Simulation summary

Calculations on Ba4TiTa3O12 in P4/mmm with r2SCAN meta-GGA (remark: metallic, and in good metals electrons carry most of the heat) yield a Debye sound velocity of 3.98 km/s, a highest acoustic velocity v_max over all propagation directions of 6.64 km/s, a slowest speed of sound in any crystal direction of 3.41 km/s, a longitudinal acoustic impedance of the polycrystalline aggregate of 50.6 MRayl and a Cahill–Watson–Pohl κ_L,min at T = 300 K of 1.11 W/(m K).